Simulation summary

crystal, functional, remark, result
amorphous InGaZnO with metal composition In:Ga:Zn = 1:1:4 in atomic ratio, DFT-HSE06, a learned potential made the glass, share of the lowest empty state on In 13 %; share of the lowest empty state on Ga 6 %; share of the lowest empty state on Zn 33 %; share of the lowest empty state on O 47 %
a-InTiO_x (In:Ti = 5:1), DFT-HSE06, a learned potential made the glass; not checked against measurements, share of the lowest empty state on In 43 %; share of the lowest empty state on Ti 2 %; share of the lowest empty state on O 55 %
a-InGaO_x (In:Ga = 2:1), DFT-HSE06, a learned potential made the glass, share of the lowest empty state on In 36 %; share of the lowest empty state on Ga 11 %; share of the lowest empty state on O 53 %